compound; case; method; remark; result
clean Cu(111); "reaction [C5H4N]* + RuCp2 → C5H5* + [C5H4N]Ru(C5H5)* (RuCp2 = bis(cyclopentadienyl)ruthenium) at a full inhibitor layer of pyridine (bound by pyridine → C5H4N* + ½ H2; 4.7 per nm²), lateral cell area 1.48 nm², under 10 Pa of gas"; transition-state theory on r2SCAN+rVV10; "not checked against measurements; from a constrained structure, not a true saddle; with estimated vibrations"; "log10 of the attempt frequency for reaction from the adsorbed state in s⁻¹ at 250 °C 12.7; log10 of the rate constant from the adsorbed state in s⁻¹ at 250 °C -49.8"
α-cristobalite SiO2(101) (4.9 single silanols per nm²) with adsorbed CO2; non-dissociative adsorption, θ = 0.61 nm⁻²; r2SCAN+rVV10; -; "shortest O-H···O hydrogen bond length, from surface H to acceptor O 1.99 Å; largest change in C–O bond distance upon adsorption 0.002 Å"
dimerized 2×1 (100) surface of Si0.5Ge0.5 with one hydrogen atom chemisorbed on each dimer atom; band of the Ge-H stretch of GeH bonded to two Ge and Si (one mode per cell), A_cell = 1.2 nm²; r2SCAN+rVV10; one random arrangement of the alloy; "average length of the bonds undergoing the stretching vibration 1.541 Å; bond-parallel Cartesian force constant k∥ between the two bonded atoms 15.0 eV/Å²"
neutral F atom interacting with a neutral Bi atom in vacuum; spin-polarized (unrestricted), lowest state found; scalar-relativistic MP2; unlike r2SCAN's; net number of unpaired electrons at 0.35 Å 2